Calculated properties

| Compound | Space group | System | Method | Result |
|---|---|---|---|---|
| NaAuZn2Sn | I4mm | - | r²SCAN | calculated band gap 0.00 eV |
| SrPdCu4 | F-43m | - | MS0 | energy of formation -0.05 eV per atom |
| Mn4Zn3GaGe4 | Amm2 | - | GGA-PBEsol | bulk modulus 124 GPa |
| YSc2InN4 | I-4m2 | - | MACE-MPA-0 (machine-learned potential) | volume 12.7 Å³ per atom |
| ordered Rb0.5Na0.5Mg0.25Zn0.75As | Fmm2 | under an applied pressure of 3 GPa | r2SCAN+D3(BJ) | calculated smallest direct gap 1.032 eV |
| Ta7W | Cmmm | - | HSE | density of states within about 0.2 eV of the Fermi level 0.972 states/eV per atom |
| PtAl7 | Fm-3m | - | r²SCAN | resistivity at 300 K 10.3 μΩ cm |
| BaPt3Ni2 | P6/mmm | - | GGA-PBEsol | elastic constant C33 279.6 GPa; elastic constant C44 77.70 GPa; Poisson's ratio (Hill average) 0.301; longitudinal speed of sound in a polycrystal 4.381 km/s; transverse speed of sound in a polycrystal 2.338 km/s; elastic Debye temperature 302.2 K |
| ZrSnSe2Te2 | C2/m | - | GGA-PBEsol | elastic Debye temperature 181.8 K |
| Pd3S2 | R32 | - | SCAN | density of states within about 0.2 eV of the Fermi level 0.352 states/eV per atom |
| GaAlNAs | P3m1 | under an applied pressure of 3 GPa | HSE | volume 16.0 Å³ per atom |
| Ru2Ti2CN | Pm | - | r²SCAN | mean distance from the Ru site to its 3 nearest neighbours 2.048 Å |